formula, system, theory, remark, reaction enthalpy at 298 K [eV]
the reaction Ti(C6H6)2(g) + 4 SiHCl3(g) → TiSi2(s) + 2 C6H6(g) + 2 SiCl4(g) + 4 HCl(g), -, CCSD(T) with measured sublimation enthalpies and rev-vdW-DF2's formation energy of the solid, -, 1.25
reaction Ir(CH2CHCH2)3(g) + Al(CH3)3(g) → IrAl(s) + 6 C2H4(g), -, ωB97M-V with measured sublimation enthalpies and rev-vdW-DF2's formation energy of the solid, this method missed its lab check, -0.40
reaction Co(acac)2(g) + 2 SiH2I2(g) → CoSi2(s) + 3 C2H2(g) + 4 CO(g) + 6 H2(g) + 2 I2(g), acac: acetylacetonate, ωB97M-V with measured sublimation enthalpies and rev-vdW-DF2's formation energy of the solid, this method missed its lab check, 12.06
reaction ScCp2Cl(g) + 2 [Al(N(CH3)2)3]2(g) → Al3Sc(s) + AlCl(g) + 12 CH3NCH2(g) + 5 C2H2(g) + 6 H2(g), -, ωB97M(2) with measured sublimation enthalpies and rev-vdW-DF2's formation energy of the solid, the same calculation in ωB97M-V missed its lab check, 33.28
reaction Ir(MeCp)(chd)(g) + 15/2 H2(g) → Ir(s) + C6H6(g) + 6 CH4(g), "chd: 1,3-cyclohexadiene", ωB97M(2) with measured sublimation enthalpies, the same calculation in ωB97M-V missed its lab check, -5.52
reaction MoO2Cl2(g) + 3/2 HCHO(g) → Mo(s) + 3/2 CO2(g) + 2 HCl(g) + 1/2 H2O(g), -, CCSD(T) with measured sublimation enthalpies, -, -1.26
reaction Ru(PF3)5(g) + 15/2 N2H4(g) → Ru(s) + 15/2 N2(g) + 5 PH3(g) + 15 HF(g), -, ωB97M(2) with measured sublimation enthalpies, the same calculation in ωB97M-V missed its lab check, 2.88
reaction 2 RuCl2(CO)3(g) + 13/3 SiH3N(CH3)2(g) → Ru2Si3(s) + 4/3 SiHCl3(g) + 13/3 CH3NCH2(g) + 6 CO(g) + 8 H2(g), -, ωB97M-V with measured sublimation enthalpies and rev-vdW-DF2's formation energy of the solid, this method missed its lab check, 0.63
"formation of solid MoSi2 from MoI4(g) and 3 SiH3N(CH3)2(g) with release of SiI4(g), 3 CH3NCH2(g) and 6 H2(g)", -, ωB97M(2) with measured sublimation enthalpies and rev-vdW-DF2's formation energy of the solid, the same calculation in ωB97M-V missed its lab check, 0.23
net deposition reaction NbCl5 (g) + 13⁄4 SiH3N(CH3)2 (g) -> NbSi2 (s) + 5⁄4 SiCl4 (g) + 13⁄4 CH3NCH2 (g) + 13⁄2 H2 (g), -, ωB97M-V with measured sublimation enthalpies and rev-vdW-DF2's formation energy of the solid, this method missed its lab check, 0.83
reaction Rh(CH2CHCHCH2)Cp(g) + 2 HCHO(g) → Rh(s) + 9/2 C2H2(g) + 2 CO(g) + 3 H2(g), -, CCSD(T) with measured sublimation enthalpies, -, 8.10
reaction RhH(PF3)4(g) + SiH3N(CH3)2(g) → RhSi(s) + 4 PF3(g) + CH3NCH2(g) + 5/2 H2(g), -, ωB97M(2) with measured sublimation enthalpies and rev-vdW-DF2's formation energy of the solid, the same calculation in ωB97M-V missed its lab check, 1.75